First-principles data

Formula & Case & Functional & Remark & Result \\
\hline
one NH3 molecule on free-standing graphene with a six-atom hole (one ring) whose 6 rim atoms each carry one H & at the transition state for passing through & r2SCAN+rVV10 & - & harmonic frequency of the adsorbate's highest mode (frozen substrate) 3615 cm-1; 2nd highest harmonic normal-mode frequency of the guest with all host atoms fixed 3577 cm-1; harmonic frequency of the adsorbate's 3rd highest mode (substrate held fixed) 3451 cm-1; harmonic frequency of the guest's 4th highest mode (frozen sheet) 1690 cm-1; harmonic frequency of the guest's 5th highest mode (frozen sheet) 1637 cm-1; harmonic frequency of the guest's 6th highest mode (frozen sheet) 1128 cm-1 \\
polar-face SiO2/4H-SiC structure with one Si atom near the interface replaced by C & depth 3.2 Å in 4H-SiC from interface 1, Si-face (0001) 4H-SiC/SiO2, 4-fold C-coordinated site & HSE06 & one site in one model; this method missed its lab check & C-13 Fermi contact hyperfine constant A_iso of the most spin-polarized atom, charge state +1 68.7 MHz \\